{"compound": "Li₂AgIn", "space_group": "No. 216", "method": "vdW-DF-cx", "elastic stiffness c44 [GPa]": 43.50, "Poisson's ratio ν_H in the Hill approximation": 0.311}
{"compound": "Nb₃Co₂PdSi₃", "space_group": "No. 156", "method": "SevenNet-l3i5 (machine-learned potential)", "elastic stiffness c44 [GPa]": 47.65, "Poisson's ratio ν_H in the Hill approximation": 0.401, "isotropic aggregate V_P [km/s]": 5.422, "speed of sound (shear waves, polycrystal) [km/s]": 2.203, "Debye temperature Θ_D from the average sound velocity [K]": 294.7}
{"compound": "HfZrNiCo", "space_group": "No. 216", "method": "r²SCAN", "remark": "doubtful: a missing or small moment may come from starting with too little spin, or none", "elastic stiffness c44 [GPa]": 43.48}
{"compound": "AgPt₇", "space_group": "No. 166", "method": "SevenNet-l3i5 (machine-learned potential)", "elastic stiffness c44 [GPa]": 39.35, "Poisson's ratio ν_H in the Hill approximation": 0.386, "isotropic aggregate V_P [km/s]": 3.896, "speed of sound (shear waves, polycrystal) [km/s]": 1.676, "Debye temperature Θ_D from the average sound velocity [K]": 224.2}
{"compound": "SrCaIrRh3", "space_group": "R3m", "method": "PET-MAD-S 1.6 (machine-learned potential)", "elastic stiffness c44 [GPa]": 36.19, "Poisson's ratio ν_H in the Hill approximation": 0.341, "isotropic aggregate V_P [km/s]": 4.462, "speed of sound (shear waves, polycrystal) [km/s]": 2.190, "Debye temperature Θ_D from the average sound velocity [K]": 277.5}
{"compound": "VGaO3", "space_group": "R3c", "method": "MACE-MPA-0 (machine-learned potential)", "elastic stiffness c44 [GPa]": 58.58, "Poisson's ratio ν_H in the Hill approximation": 0.341, "isotropic aggregate V_P [km/s]": 7.209, "speed of sound (shear waves, polycrystal) [km/s]": 3.544, "Debye temperature Θ_D from the average sound velocity [K]": 543.5}
{"compound": "Sr₃Tl", "space_group": "No. 123", "system": "with the lattice vectors of Sr₃Al", "method": "HSE", "elastic stiffness c44 [GPa]": 16.02, "Poisson's ratio ν_H in the Hill approximation": 0.263, "isotropic aggregate V_P [km/s]": 2.831, "speed of sound (shear waves, polycrystal) [km/s]": 1.606, "Debye temperature Θ_D from the average sound velocity [K]": 151.5}
{"compound": "Sc5Al3", "space_group": "P4/mmm", "method": "MACE-MPA-0 (machine-learned potential)", "elastic stiffness c44 [GPa]": 65.97, "Poisson's ratio ν_H in the Hill approximation": 0.247, "isotropic aggregate V_P [km/s]": 6.269, "speed of sound (shear waves, polycrystal) [km/s]": 3.636, "Debye temperature Θ_D from the average sound velocity [K]": 435.7}
{"compound": "HgMnSeTe", "space_group": "P-4m2", "method": "PET-OMat-S (machine-learned potential)", "remark": "not the ground state", "elastic stiffness c44 [GPa]": 17.62, "Poisson's ratio ν_H in the Hill approximation": 0.360, "isotropic aggregate V_P [km/s]": 3.017, "speed of sound (shear waves, polycrystal) [km/s]": 1.410, "Debye temperature Θ_D from the average sound velocity [K]": 150.7}
{"compound": "ZrOsCoGa", "space_group": "No. 216", "system": "with the lattice vectors of ZrFeCoGa", "method": "r²SCAN", "elastic stiffness c44 [GPa]": 135.3, "highest spin magnetic moment among all atomic sites [Bohr magnetons]": 0.000, "Poisson's ratio ν_H in the Hill approximation": 0.324, "isotropic aggregate V_P [km/s]": 6.101, "speed of sound (shear waves, polycrystal) [km/s]": 3.112, "Debye temperature Θ_D from the average sound velocity [K]": 436.4}
{"compound": "AlB₇P₆As₂", "space_group": "No. 156", "method": "MACE-MPA-0 (machine-learned potential)", "elastic stiffness c44 [GPa]": 45.49, "Poisson's ratio ν_H in the Hill approximation": 0.295, "calculated Vickers hardness (empirical relation) [GPa]": 8.931, "isotropic aggregate V_P [km/s]": 7.641, "speed of sound (shear waves, polycrystal) [km/s]": 4.121, "Debye temperature Θ_D from the average sound velocity [K]": 581.5}
{"compound": "VIr₄Ni₃", "space_group": "No. 139", "method": "PET-OMat-S (machine-learned potential)", "elastic stiffness c44 [GPa]": 165.2, "Poisson's ratio ν_H in the Hill approximation": 0.289, "isotropic aggregate V_P [km/s]": 5.266, "speed of sound (shear waves, polycrystal) [km/s]": 2.870, "Debye temperature Θ_D from the average sound velocity [K]": 405.5}
{"compound": "BaAu3Cu2", "space_group": "P6/mmm", "method": "MACE-MPA-0 (machine-learned potential)", "elastic stiffness c44 [GPa]": 33.13, "Poisson's ratio ν_H in the Hill approximation": 0.348, "isotropic aggregate V_P [km/s]": 2.966, "speed of sound (shear waves, polycrystal) [km/s]": 1.432, "Debye temperature Θ_D from the average sound velocity [K]": 174.5}
{"compound": "ScTi₂VO₆", "space_group": "No. 146", "system": "ordering with R3 symmetry, 88% of pairs unlike", "method": "PET-OMat-S (machine-learned potential)", "elastic stiffness c44 [GPa]": 79.18, "Γ-point frequency of the computational cell's topmost phonon branch [1/cm]": 590.9, "energy per atom referenced to the R3-ordered phase with 100% unlike pairs [meV/atom]": 5.896, "Poisson's ratio ν_H in the Hill approximation": 0.325, "isotropic aggregate V_P [km/s]": 7.917, "speed of sound (shear waves, polycrystal) [km/s]": 4.035}
{"compound": "Ta₃GaC₂", "space_group": "No. 194", "method": "PET-OMAD-S (machine-learned potential)", "elastic stiffness c44 [GPa]": 149.8, "Poisson's ratio ν_H in the Hill approximation": 0.276, "isotropic aggregate V_P [km/s]": 5.163, "speed of sound (shear waves, polycrystal) [km/s]": 2.871, "Debye temperature Θ_D from the average sound velocity [K]": 405.1}
{"compound": "Ta₆WMo", "space_group": "No. 139", "method": "PET-OMAD-S (machine-learned potential)", "elastic stiffness c44 [GPa]": 47.18, "Poisson's ratio ν_H in the Hill approximation": 0.391, "isotropic aggregate V_P [km/s]": 3.930, "speed of sound (shear waves, polycrystal) [km/s]": 1.663, "Debye temperature Θ_D from the average sound velocity [K]": 217.4}
{"compound": "NbSiC₂", "space_group": "No. 160", "method": "PET-OMat-S (machine-learned potential)", "elastic stiffness c44 [GPa]": 47.65, "Poisson's ratio ν_H in the Hill approximation": 0.314, "isotropic aggregate V_P [km/s]": 7.736, "speed of sound (shear waves, polycrystal) [km/s]": 4.029, "Debye temperature Θ_D from the average sound velocity [K]": 578.8}
{"compound": "RaSrCaFeO6", "space_group": "F-43m", "method": "GGA-PBEsol", "elastic stiffness c44 [GPa]": 27.53, "highest spin magnetic moment among all atomic sites [Bohr magnetons]": 2.188, "Poisson's ratio ν_H in the Hill approximation": 0.339, "isotropic aggregate V_P [km/s]": 5.341, "speed of sound (shear waves, polycrystal) [km/s]": 2.634, "Debye temperature Θ_D from the average sound velocity [K]": 369.8}
{"compound": "LiSr₂AgP₂", "space_group": "No. 187", "method": "SevenNet-0 (machine-learned potential)", "elastic stiffness c44 [GPa]": 18.11, "Poisson's ratio ν_H in the Hill approximation": 0.311, "isotropic aggregate V_P [km/s]": 4.334, "speed of sound (shear waves, polycrystal) [km/s]": 2.268, "Debye temperature Θ_D from the average sound velocity [K]": 265.2}
{"compound": "Hf₄FeZn", "space_group": "No. 123", "method": "MACE-MPA-0 (machine-learned potential)", "elastic stiffness c44 [GPa]": 56.88, "Poisson's ratio ν_H in the Hill approximation": 0.318, "isotropic aggregate V_P [km/s]": 3.767, "speed of sound (shear waves, polycrystal) [km/s]": 1.944, "Debye temperature Θ_D from the average sound velocity [K]": 245.0}
{"compound": "AsGaCl₆", "space_group": "No. 148", "method": "SevenNet-0 (machine-learned potential)", "elastic stiffness c44 [GPa]": 20.53, "Poisson's ratio ν_H in the Hill approximation": 0.227, "isotropic aggregate V_P [km/s]": 4.006, "speed of sound (shear waves, polycrystal) [km/s]": 2.382, "Debye temperature Θ_D from the average sound velocity [K]": 268.6}
{"compound": "Nb₂PtAl₃", "space_group": "No. 166", "method": "MACE-MPA-0 (machine-learned potential)", "elastic stiffness c44 [GPa]": 84.26, "Poisson's ratio ν_H in the Hill approximation": 0.263, "isotropic aggregate V_P [km/s]": 5.734, "speed of sound (shear waves, polycrystal) [km/s]": 3.253, "Debye temperature Θ_D from the average sound velocity [K]": 429.9}
{"compound": "GeP2O6F2", "space_group": "P-3", "method": "SevenNet-0+D3(BJ) (machine-learned potential)", "elastic stiffness c44 [GPa]": 15.21, "Poisson's ratio ν_H in the Hill approximation": 0.088}
{"compound": "FeCo₂Ni₉", "space_group": "No. 123", "method": "SevenNet-0 (machine-learned potential)", "elastic stiffness c44 [GPa]": 94.92, "Poisson's ratio ν_H in the Hill approximation": 0.347, "isotropic aggregate V_P [km/s]": 5.580, "speed of sound (shear waves, polycrystal) [km/s]": 2.702, "Debye temperature Θ_D from the average sound velocity [K]": 407.2}
{"compound": "ZrGeSi₄N₈", "space_group": "No. 82", "method": "GFN1-xTB (tight binding)", "remark": "doubtful: the cell is unstable against strain in DFT", "elastic stiffness c44 [GPa]": 76.07, "Poisson's ratio ν_H in the Hill approximation": 0.368, "isotropic aggregate V_P [km/s]": 7.753, "speed of sound (shear waves, polycrystal) [km/s]": 3.543, "Debye temperature Θ_D from the average sound velocity [K]": 531.1}
{"compound": "Pb4SnSTe4", "space_group": "I4/mmm", "method": "PET-OMAD-S (machine-learned potential)", "elastic stiffness c44 [GPa]": 7.55, "Poisson's ratio ν_H in the Hill approximation": 0.294, "isotropic aggregate V_P [km/s]": 2.946, "speed of sound (shear waves, polycrystal) [km/s]": 1.590, "Debye temperature Θ_D from the average sound velocity [K]": 167.1}
{"compound": "Cr₃NbV₂N₆", "space_group": "No. 156", "method": "PET-OMat-S (machine-learned potential)", "elastic stiffness c44 [GPa]": 139.0, "Poisson's ratio ν_H in the Hill approximation": 0.319, "isotropic aggregate V_P [km/s]": 7.936, "speed of sound (shear waves, polycrystal) [km/s]": 4.095, "Debye temperature Θ_D from the average sound velocity [K]": 653.2}
{"compound": "In₃GaBAs₅", "space_group": "No. 160", "method": "PET-OMat-S (machine-learned potential)", "elastic stiffness c44 [GPa]": 27.00, "Poisson's ratio ν_H in the Hill approximation": 0.304, "calculated Vickers hardness (empirical relation) [GPa]": 3.876, "isotropic aggregate V_P [km/s]": 4.164, "speed of sound (shear waves, polycrystal) [km/s]": 2.211, "Debye temperature Θ_D from the average sound velocity [K]": 250.6}
{"compound": "MnAu₄CuGa₂", "space_group": "No. 123", "method": "PET-OMat-S (machine-learned potential)", "remark": "not the ground state", "elastic stiffness c44 [GPa]": 37.35, "Poisson's ratio ν_H in the Hill approximation": 0.438, "isotropic aggregate V_P [km/s]": 3.095, "speed of sound (shear waves, polycrystal) [km/s]": 1.028, "Debye temperature Θ_D from the average sound velocity [K]": 137.3}
{"compound": "PtAg₃", "space_group": "No. 139", "method": "PET-OMat-S (machine-learned potential)", "elastic stiffness c44 [GPa]": 52.90, "Poisson's ratio ν_H in the Hill approximation": 0.370, "isotropic aggregate V_P [km/s]": 3.612, "speed of sound (shear waves, polycrystal) [km/s]": 1.639, "Debye temperature Θ_D from the average sound velocity [K]": 213.7}
{"compound": "V3WC4", "space_group": "P4/mmm", "method": "GFN1-xTB (tight binding)", "elastic stiffness c44 [GPa]": 94.63, "Poisson's ratio ν_H in the Hill approximation": 0.283, "isotropic aggregate V_P [km/s]": 7.169, "speed of sound (shear waves, polycrystal) [km/s]": 3.941, "Debye temperature Θ_D from the average sound velocity [K]": 631.7}
{"compound": "KLaO₂", "space_group": "No. 194", "method": "SevenNet-l3i5 (machine-learned potential)", "elastic stiffness c44 [GPa]": 16.69, "Poisson's ratio ν_H in the Hill approximation": 0.300, "isotropic aggregate V_P [km/s]": 4.872, "speed of sound (shear waves, polycrystal) [km/s]": 2.605, "Debye temperature Θ_D from the average sound velocity [K]": 324.5}